{"formula": "gas-phase dissociative ionization e⁻ + Si(vinyl)Cl → SiCl + C2H3⁺ + 2 e⁻", "xc": "CCSD(T)//ωB97X-D3(BJ)", "remark": "not checked against measurements", "thermochemical threshold energy at 0 K [eV]": 12.21}
{"formula": "initially bare amorphous InGaZnO4, after replacing 1.7 O per nm² by 2 F each", "case": "removal of one surface atom as GaF3(g), 1.16 nm² cell", "xc": "r²SCAN+rVV10", "remark": "not checked against measurements; an upper bound; one patch of a glass that a learned potential made", "removal energy (at the easiest site found, with any ligands taken from the surface) [eV]": 5.24}
{"formula": "CH3CH(CH3)NH2* on Si-terminated CoSi2(111)", "xc": "optB88-vdW//rev-vdW-DF2", "remark": "the same calculation in rev-vdW-DF2 missed its lab check on binding energies", "harmonic free energy of adsorption at 10 Pa (200 °C) [eV]": 0.04, "harmonic free energy of adsorption at 10 Pa (300 °C) [eV]": 0.29, "harmonic free energy of adsorption at 10 Pa (400 °C) [eV]": 0.54}
{"formula": "reaction Ru(acac)2* + O* → Ru(acac)* + CH3C(O)2CHC(CH3)O* on Ru(10-15)", "case": "acac: acetylacetonate", "xc": "harmonic transition-state theory on r²SCAN+rVV10//rev-vdW-DF2", "remark": "the same calculation in rev-vdW-DF2 missed its lab check on barriers; a much lower path may exist", "log10 of the forward rate constant in s⁻¹ (200 °C, per site at unit coverages)": -13.2, "log10 of the forward rate constant in s⁻¹ (300 °C, per site at unit coverages)": -8.8, "log10 of the forward rate constant in s⁻¹ (400 °C, per site at unit coverages)": -5.6, "log10 of the backward rate constant in s⁻¹ (300 °C, per site at unit coverages)": -5.3}
{"formula": "hydrogen-passivated silicon (110) surface", "case": "reaction SiCl2(g) + H* → SiHCl2* (insertion in a surface bond) at a surface Si atom, lateral cell area of 1.25 nm²", "xc": "ωB97M-V//r²SCAN+rVV10 with a CCSD(T) cluster correction", "remark": "not checked against measurements", "activation barrier (from the adsorbed state) [eV]": 0.72, "transition-state energy (relative to the separated reactants) [eV]": 0.35, "reverse barrier [eV]": 2.17, "overall barrier (largest rise from any state to a later one) [eV]": 0.72}
{"formula": "β-ZrF4(100) with one extra ZrF4 unit", "case": "reaction Zr(CH3)* + 3 F* → ZrF3(CH3)(g) at the added Zr atom (originally bonded to 6 F), A = 1.54 nm² per surface cell", "xc": "r²SCAN+rVV10", "remark": "not checked against measurements", "desorption energy of the etch product [eV]": 2.01}
{"formula": "atomic sulfur (one atom) on a freestanding monolayer h-BN nanosheet with a single N-site vacancy", "case": "the relaxed defect's two sides differ, and one is called the upper, where it lands from below", "xc": "HSE06-D3(BJ) on r²SCAN+rVV10 geometries", "net spin moment [μB]": 1, "calculated gap between the filled and empty levels at Γ (in a periodic sheet of 71 atoms) [eV]": 1.38}
{"formula": "gas-phase dissociative ionization e⁻ + BMe2I → BMe2⁺ + I + 2 e⁻", "xc": "ωB97M-V//ωB97X-D3(BJ)", "remark": "not checked against measurements", "thermochemical threshold energy at 0 K [eV]": 9.55}
{"formula": "tetragonal P42/nmc HfO2 with Ca substituting 3.12% of the cation sites and charge-compensating vacancies on 1.56% of the O sites", "case": "zero stress, one Hf31CaO63 special quasirandom structure (SQS)", "xc": "r²SCAN+rVV10", "mean Bader charge of Ca [e]": 1.58, "mean Bader charge of Hf [e]": 2.74, "mean Bader charge of O [e]": -1.37}
{"formula": "HfO2 (polar orthorhombic, No. 29) doped with Al and Ta on 3.12% and 3.12% of the cation sites respectively", "case": "zero stress, one Hf30AlTaO64 special quasirandom structure (SQS)", "xc": "r²SCAN+rVV10", "mean Born effective charge of Al [e]": 3.50, "mean Born effective charge of Hf [e]": 5.20, "mean Born effective charge of Ta [e]": 6.21, "mean Born effective charge of O [e]": -2.59}
{"formula": "reaction of HOCl with SiH2(GeH3)2 in water to give HCl and SiH2(GeH3)(OGeH3)", "case": "pure water as a continuum only, non-dissociated solutes at 1 mol/L", "xc": "DLPNO-CCSD(T)/CBS//B3LYP-D4 plus ωB97M-V/SMD solvation", "remark": "checked against only a few measurements", "Gibbs energy of reaction at 25 °C [kJ/mol]": -333.9}
{"formula": "gaseous WF2(NH2)⁻", "case": "anion of: amidodifluorotungsten", "xc": "ωB97M-V//ωB97X-D3(BJ)", "ground-state spin multiplicity": 3}
{"formula": "gas-phase negative ion formation via e⁻ + GeHBr → GeBr + H⁻", "xc": "B2GP-PLYP-D3(BJ)//ωB97X-D3(BJ)", "remark": "not checked against measurements", "thermochemical threshold energy at 0 K [eV]": 2.17}
{"formula": "interstitial hydrogen in amorphous indium gallium zinc oxide (In:Ga:Zn = 4:1:1)", "case": "-1 charge state, H–In bond lengths 1.78 Å and 2.43 Å, shortest H···O distance 2.44 Å", "xc": "r²SCAN", "remark": "a learned potential made the glass; this method's wavenumbers just missed their lab check", "highest harmonic wavenumber of H [cm-1]": 1601, "Bader charge of H [e]": -0.42}
{"formula": "In-Ga-Zn oxide (amorphous, 5:1:6 metal atomic ratio)", "case": "Ga atom (bonded to 5 O; 3.75 Å from the defect) at an O vacancy holding one H (charge -1; as H on metal; the missing O was bonded to 2 In and 2 Zn; nearest metals Zn at 2.0 Å, Zn at 2.1 Å, In at 2.1 Å, In at 2.3 Å and In at 3.7 Å)", "xc": "HSE06 on r²SCAN geometries", "remark": "such values missed their lab check; a learned potential made the glass; metals trap two of the electrons, and in HSE06 such forms are almost never as stable as charge +1; includes a lasting rearrangement of the glass; the sign means little, as η is near 1", "quadrupole coupling C_Q of ⁷¹Ga [MHz]": -15.8}
{"formula": "TiCp adsorbed on Al-terminated γ-TiAl(110)", "xc": "rev-vdW-DF2", "shortest bond from adsorbate Ti to surface Ti [Å]": 2.63, "shortest bond from adsorbate Ti to surface Al [Å]": 2.78, "longest Ti-C bond length within the adsorbate [Å]": 2.38, "longest C-C bond length within the adsorbate [Å]": 1.43}
{"formula": "gaseous PbI3⁺", "case": "singlet, rearranged, cation of: lead triiodide", "xc": "ωB97X-D3(BJ)", "zero-point energy [eV]": 0.045}
{"formula": "amorphous phase of HfSiO4", "case": "one Ar atom", "xc": "r²SCAN on r²SCAN+rVV10 geometries", "remark": "not checked against measurements; a learned potential made the glass; in some cells the top is approximate, as no saddle converged", "barrier to permeation (highest point of the easiest path through the glass, relative to the free gas, median over 5 cells) [eV]": 2.33, "barrier to diffusion (highest point of the easiest path through the glass, relative to the lowest site, median over 5 cells) [eV]": 2.04}
{"formula": "clean Si(001)-2×1, with one Sn atom in the nearest like top site that isn't bonded to the site", "case": "reaction BH3(g) → BH2* + H* (dissociative adsorption) at the two atoms of one dimer (bare Si and bare Si), 2.36 nm² cell", "xc": "r²SCAN+rVV10", "remark": "not checked against measurements", "adsorption energy before reaction (negative if bound) [eV]": -2.16, "reaction energy (from the separated reactants to the product) [eV]": -2.09}
{"formula": "isolated MgO(110) slab of 10 cation planes built from the B1 (Fm-3m) phase", "case": "2×2 cell, with 2 × (O replaced by 2 F) on each face per 50 Å² cell", "xc": "one-shot HSE06 on r²SCAN+rVV10 orbitals and geometries", "remark": "this method missed its lab check; the k-mesh can miss a band edge", "ionisation energy (from the bulk band edge, mean of both faces) [eV]": 8.45}
{"formula": "pristine Cu(111)", "case": "ordered monolayer of the thiol C11H24S (R-SH → RS* + ½ H2, R = undecyl), coverage 3.64 molecules nm⁻², 1 per surface cell", "xc": "rev-vdW-DF2", "remark": "not checked against measurements", "work function of the uncoated surface [eV]": 5.07}
{"formula": "La-doped m-Hf0.5Zr0.5O2 (P21/c), 12.5 cat% La, with 3.12% compensating O vacancies", "case": "coherent with the (001) plane of the polar phase at +2% biaxial strain, in its own most stable orientation, one SQS supercell (Hf14Zr14La4O62)", "xc": "r²SCAN", "remark": "not checked against measurements", "mean static permittivity (at fixed strain)": 20.4, "static permittivity normal to the film (at fixed strain, with its long axis in the film's plane and its twofold axis in the film's plane)": 22.7, "mean optical permittivity": 4.61, "lowest principal static permittivity (at fixed strain)": 17.7, "middle principal static permittivity (at fixed strain)": 20.7, "highest principal static permittivity (at fixed strain)": 22.8}
{"formula": "bare Mo(110) surface", "case": "reaction MoCl5 → MoCl4* + Cl* at a full inhibitor layer of butylamine (bound by BuNH2 → C4H10N* + ½ H2; 5.9 per nm²), less one molecule per cell,, slab cell with a surface area of 1.54 nm²", "xc": "rev-vdW-DF2//r²SCAN+rVV10", "remark": "not checked against measurements; the top may be a constrained point on the way into the layer", "transition-state energy (relative to the separated reactants) [eV]": -0.81}
{"formula": "gaseous MoHF5", "case": "name: pentafluorohydridomolybdenum", "xc": "r²SCAN-D4//ωB97X-D3(BJ)", "remark": "not checked against measurements", "vertical ionization energy [eV]": 12.33, "adiabatic ionization energy (the cation is rearranged) [eV]": 8.29, "vertical electron affinity [eV]": 2.50, "adiabatic electron affinity [eV]": 3.33, "anion vertical detachment energy [eV]": 3.84}
{"formula": "vacuum-separated HfO2 (010) slab containing 6 cation planes and constructed from the non-centrosymmetric orthorhombic structure (space group Pca2_1)", "case": "polar axis: c, in-plane lattice: relaxed, reference area: as cut, adsorbates: none", "xc": "r²SCAN+rVV10", "remark": "not checked against measurements", "mean bond length of O bound to 2 cations (at the surface) [Å]": 1.98, "mean Bader charge of O bound to 2 cations (at the surface) [e]": -1.23, "mean bond length of O bound to 4 cations (at the surface) [Å]": 2.21, "mean Bader charge of O bound to 4 cations (at the surface) [e]": -1.37}
{"formula": "Br/Ge(100), coverage 7.8 Br nm⁻², adsorbed on the clean p(2×2) buckled-dimer reconstruction", "case": "reaction 1/2 Br2(g) → Br(surface), A = 1.28 nm² per surface cell", "xc": "rev-vdW-DF2//r²SCAN+rVV10", "remark": "r2SCAN+rVV10 missed its lab check on metals; a rebuilt layer, which a real surface needn't reach", "mean reaction energy (from zero up to this coverage) [eV]": -1.48, "mean reaction energy (from 6.2 per nm² up to this coverage) [eV]": -0.56}
{"formula": "gaseous HfCp2Me2⁻", "case": "doublet, anion of: bis(cyclopentadienyl)dimethylhafnium", "xc": "ωB97X-D3(BJ)", "remark": "more diffuse functions might bind the anion more; the ion is at best metastable", "shortest Hf-C distance (center to ligand) [Å]": 2.345, "longest Hf-C distance (center to ligand) [Å]": 2.550, "C-Hf-C angle [degrees]": 83, "smallest C-Hf-Cp angle [degrees]": 106, "largest C-Hf-Cp angle [degrees]": 107, "Cp-Hf-Cp angle [degrees]": 136}
{"formula": "gas-phase dissociative ionization e⁻ + TaCl4(OSiMe3) → TaCl3(OSiMe3)⁺ + Cl + 2 e⁻", "xc": "ωB97M-V//ωB97X-D3(BJ)", "remark": "not checked against measurements", "thermochemical threshold energy at 0 K [eV]": 10.14}
{"formula": "Ni(Me-amd) adsorbed on Al/Ni-terminated NiAl(110) precovered with 4.9 CN per nm²", "case": "1.64 nm² cell, Me-amd: N,N'-dimethylacetamidinate", "xc": "RPBE//rev-vdW-DF2", "remark": "the same calculation in rev-vdW-DF2 missed its lab check on clean surfaces", "formation energy (against Ni(s), CH4(g), NH3(g) and H2(g)) [eV]": 5.54}
{"formula": "elementary step SiCl2OC(CH3)(CHC(CH3)(O))* → acac* + SiCl2* over the Co/Si-terminated CoSi(100) slab", "case": "acac: acetylacetonate", "xc": "rev-vdW-DF2", "O-Si distance in the transition state (breaking bond) [Å]": 2.38, "magnitude of the transition state's imaginary frequency (rigid slab) [cm-1]": 17, "net Bader charge on the adsorbate in the transition state [e]": -1.32, "zero-point correction to the forward barrier [eV]": -0.06}
{"formula": "α-cristobalite SiO2(101) slab bearing 4.9 single silanols (≡Si-OH) per square nanometer of surface", "case": "band of the Si-O stretch of OH bonded to Si (mixed with the bend of OH bonded to Si; motion of the slab's own bonds; 4 modes per cell) at the reacting site before the step O-H* + SiH2I2 → O-SiH2I* + HI, A_cell = 1.6 nm²", "xc": "GGA-PBEsol", "remark": "not checked against measurements; rough, from few k-points", "infrared intensity (per cell, summed over both in-plane directions) [km/mol]": 610}
{"formula": "zinc-blende GaAs", "sg": "F-43m", "case": "Sb on Ga's site", "xc": "r²SCAN with HSE06 band edges", "remark": "spin-orbit coupling matters here, and is left out", "transition level above valence band (+2/+1) [eV]": 0.66, "transition level below conduction band (+2/+1) [eV]": 0.70, "transition level above valence band (+1/0) [eV]": 1.10, "transition level below conduction band (+1/0) [eV]": 0.26}